Calculated properties

DFT (r2SCAN) predicts that CsK$_4$I$_5$ (Pmma) has a ΔE$_f$ of -1.66 eV atom⁻¹.

DFT (r2SCAN) predicts that SrN (C2/m) has a ΔE$_f$ of -0.68 eV atom⁻¹.

DFT (r2SCAN) predicts that Ca$_4$N$_3$ (I-43d) has a ΔE$_f$ of -0.78 eV atom⁻¹.

r2SCAN+U fit to orders, Monte Carlo gives KPbFe$_2$O$_3$F$_3$ (Pc) (transition: Néel) an antiferromagnetic ordering temperature T_N by total-energy mapping of 601 K.

DFT (r2SCAN) predicts that LaCuSiS$_4$ (I-4) has a ΔE$_f$ of -1.32 eV atom⁻¹.

DFT (r2SCAN) predicts that TiPt (Pnma) has a ΔE$_f$ of -1.00 eV atom⁻¹.

DFT-PBEsol predicts that PmZnSbO (P4/nmm) (remark: 4f levels left out) has a calculated minimum direct energy gap of 0.23 eV.

DFT (r2SCAN) predicts that cubic K$_2$SiH$_6$ has a calculated minimum direct energy gap of 2.96 eV.

DFT (r2SCAN) gives CsPd$_3$Se$_3$S (P3m1) a site magnetic moment (max.) of 0.12 Bohr magnetons, a J$_s$ of 0.04 T, an abs(P(E$_F$)) of 56 % and a FM stabilisation energy against the most favourable competing order of 4 meV per magnetic atom.

DFT-PBE predicts that DyNi2Si2 (I4/mmm) (remark: 4f moments left out) has a magnetization M of 0.00 μB per atom.

DFT (r2SCAN) gives TaWB2 (Amm2) a crystal density of 14.91 g cm⁻³, a signed distance to the hull of all other phases (positive above) of -15 meV atom⁻¹, a crystal binding energy relative to isolated atoms of 7.72 eV atom⁻¹ and a DOS at E$_F$ of 0.33 per eV per atom.

hybrid DFT (HSE06) gives NiPtS$_2$ (P4$_2$/m) a calculated minimum direct energy gap of 1.07 eV.

r2SCANh gives RbLiZn3O4 (Cm) a calculated minimum direct energy gap of 3.17 eV, a crystal density of 5.19 g cm⁻³ and a signed distance to the hull of all other phases (positive above) of 7 meV atom⁻¹.

an optimally tuned hybrid (PBE-based) predicts that cadmium thiogallate (CdGa$_2$S$_4$) has a short-range HFX fraction α$_{SR}$ (tuned) of 29.0 % and a spread of the Wannier function used for tuning of 2.47 Å².

DFT (r2SCAN) gives Zn$_2$Al$_3$Hf$_2$N$_7$ (R3m) a ΔE$_f$ of -1.35 eV atom⁻¹.

hybrid DFT (HSE06) gives CaZnSn (P6$_3$mc) a calculated energy gap of 0.00 eV.

hybrid DFT (HSE06) predicts that TlSbB$_2$O$_6$ (Ama2) has a calculated energy gap of 4.98 eV.

DFT (r2SCAN) predicts that KInF4 (Cmc21) has a mean atomic volume of 17.3 A^3/atom.

r2SCAN+U predicts that TiWCl$_6$ (C2) has a mean atomic volume of 25.8 A^3/atom.

DFT (r2SCAN) predicts that monoclinic Cu$_2$SiS$_3$ (Cc) has a r2SCAN electronic dielectric constant of 7.90.

DFT (r2SCAN) predicts that Fe$_{11}$Co$_3$Ir$_2$ (P4/mmm) has a magnetization M of 2.37 μB per atom.

DFT-PBEsol predicts that Tb$_2$AuGe$_6$ (Amm2) has a mean atomic volume of 20.0 A^3/atom.

PBEsol with Hubbard-I f levels predicts that EuGaO$_3$ (Pnma) has a calculated energy gap within Hubbard-I (either gapless or with a 4f level as a gap edge) of 3.1 eV.

DFT (r2SCAN) gives BaNiF$_6$ (R-3m) an incompressibility of 59 GPa.

DFT (r2SCAN) predicts that ThMn2Al3 (P6/mmm) has a magnetization M of 1.12 μB per atom.

G0W0 with spin-orbit coupling predicts that LuOCl (P4/nmm) has a calculated energy gap of 7.12 eV.

r2SCAN+U gives Tl$_2$HfF$_6$ (Fm-3m) a crystal density of 6.97 g cm⁻³ and a signed distance to the hull of all other phases (positive above) of 53 meV atom⁻¹.

DFT-PBE gives La9Ni (P-6m2) a mean atomic volume of 34.9 A^3/atom.

r2SCAN+rVV10 gives NiCoO$_3$ (R-3) a site magnetic moment (max.) of 1.15 Bohr magnetons, a J$_s$ of 0.27 T and an abs(P(E$_F$)) of 100 %.

r2SCAN+U gives ZnCo$_4$O$_5$ (I-4) a magnetization M of 0.00 μB per atom.

r2SCANh gives Lu$_2$CdO$_4$ (Fd-3m) a mean atomic volume of 14.6 A^3/atom.

DFT (r2SCAN) gives ReAlSi (I4mm) a ΔE$_f$ of -0.51 eV atom⁻¹.